Simulation summary

N12 gives Rb2LiGaF6 [Fm-3m] a theoretical bandgap energy of 6.8 eV. MACE-MPA-0 (machine-learned potential) predicts that ZrCo2P2 [P-3m1] has an elastic constant C44 of 97.51 GPa, a Poisson's ratio νH in the Hill approximation of 0.289, a longitudinal sound velocity vl (polycrystalline) of 6.266 km/s, a transverse wave speed cT in a polycrystalline solid of 3.412 km/s and a Debye characteristic temperature from elastic data of 469.0 K. HSE06 hybrid DFT predicts that LaPbO2Cl [P21/m] has an average nearest-neighbor distance around O (CN = 4) of 2.367 Å. r2SCAN meta-GGA gives NbCr2C2 [R-3m] (-0.75% [1-100] uniaxial strain) a mean density of states in a window of roughly ±0.2 eV centred on EF of 0.894 states/eV per atom, a strain energy of 0.685 meV per atom and a uniaxial normal stress (compression negative) of -2.992 GPa.